First-principles data

According to DFT (r2SCAN), K1 Ni1 P1 S4 (#136) (+3% biaxial (001) strain at constant perpendicular cell length) has an energy difference ΔE with respect to the unstrained lattice of 9.676 meV/atom and an average of the two in-plane principal stresses (tension taken as positive) of 1.989 GPa.
At the DFT (PBEsol) level, ordered Si0.5Sn0.5 (#225) shows a formation enthalpy of 0.27 eV per atom.
According to Stillinger-Weber (force field), ordered Hg0.5Zn0.5Te (#115) (uniaxially strained by -1.5% along [110]) (remark: without LO-TO splitting) has a maximum zone-center phonon frequency (no LO-TO splitting) of 262 cm^-1.
At the DFT (r2SCAN) level, As1 Bi3 Zn6 (#166) shows a crystal density of 7.198 g/cc, a ⟨dNN⟩ of 2.622 Å, a lattice parameter a of 8.663 Å, a lattice constant c of 11.65 Å and an average distance from the Bi site to its 6 nearest neighbors of 2.818 Å.
At the DFT (PBEsol) level, Ag1 Hg1 Na1 O2 (#107) (7.5 GPa) shows a lattice parameter a of 3.260 Å, a lattice constant c of 13.12 Å, a crystal density of 8.662 g/cc, a ⟨dNN⟩ of 2.116 Å and a ΔV/V of -8.770 %.
At the DFT (PBE) level, Hf1 Nb3 S8 (#10) (remark: doubtful: it includes the strain energy of another functional's geometry) shows an energy relative to the ordered P-3m1 structure of -0.348 meV/atom.
At the DFT (PBEsol) level, Ba1 Hf1 Nb1 O6 Sr1 (#216) shows a formation enthalpy of -3.17 eV per atom.
At the GLLB-SC level, GaAlN2 (P3m1) shows a computed band-gap energy of 4.18 eV.
According to DFT (r2SCAN), ordered PTe0.5Se0.5 (#166) (remark: doubtful) has an average Fermi velocity of 13.33 10⁵ m/s.
At the DFT (PBEsol) level, Co1 Mn1 O7 V2 (#5) shows a lattice parameter a of 6.222 Å, a unit cell dimension b of 8.452 Å, a lattice constant c of 5.027 Å, a crystal density of 4.221 g/cc, a ⟨dNN⟩ of 1.775 Å and a ∠(a, c) of the conventional cell of 102.7 °.
At the DFT (PBEsol) level, ordered InP0.5As0.5 (#115) ((110) plane strained biaxially by -0.8%) (remark: without LO-TO splitting) shows a maximum zone-center phonon frequency (no LO-TO splitting) of 303 cm^-1.
At the PET-OMAD-S (machine-learned potential) level, RuNbN2 (Pmm2) shows a formation enthalpy of -0.39 eV per atom.
According to PW91, Al2 Pt1 Rh1 (#123) (-2.25% biaxial (001) strain at constant perpendicular cell length) has an average DOS within approximately ±0.2 eV of the Fermi level of 0.454 states/eV per atom, an average Fermi velocity of 5.276 10⁵ m/s, an energy difference ΔE with respect to the unstrained lattice of 20.18 meV/atom and an average of the two in-plane principal stresses (tension taken as positive) of -10.44 GPa.
According to DFT (PBE), In2Ga2SeTe3 (Fmm2) (+3% uniaxial strain along [010]) has a mean atomic volume of 30.9 Å3/atom.
At the MS2 level, an isolated sheet of Se2 Sn1 Te2 Zr1 (biaxial in-plane strain ε = +1.2%) shows a work function of 5.70 eV.
Measurements on ZnS (P63mc) find a = 3.82, c = 12.48 Å (4H). Measurements on ZnS (phase not stated) find a density of 4.087 g/cm³ (298 K). At the DFT (r2SCAN) level, 4H-ZnS (P63mc) shows a crystal density of 4.136 g/cc, a ⟨dNN⟩ of 2.333 Å, a lattice parameter a of 3.808 Å, a lattice constant c of 12.46 Å and a d_min(Zn–any atom) of 2.332 Å.